First-principles data

According to r2SCAN, a (131) slab of CrB-type niobium monoboride has a work function φ of 3.5 eV. Experiment gives NbB (Cmcm) a work function of 3.61 eV (298 K).
According to r2SCAN, the (001) surface of Mg5Au4Ge [P4/mmm] has a work function φ of 4.5 eV.
According to r2SCAN, the (110) surface of Zr2AlSi2 [Immm] has a work function φ of 4.4 eV.
According to r2SCAN, a (101) slab of V4MoMn [P4/mmm] has a work function φ of 3.6 eV.
At the r2SCAN level, the (110) surface of Nb3Tc [Fm-3m] shows a work function φ of 4.4 eV.
According to r2SCAN+rVV10, a (31-1) slab of In3Te2Se2 [C2/m] has a work function φ of 4.7 eV.
According to r2SCAN, a (100) slab of Pd5Se4 [I4/m] has a work function φ of 5.1 eV.
According to r2SCAN, the (103) surface of CaCo2Ge2 [I4/mmm] has a work function φ of 3.9 eV.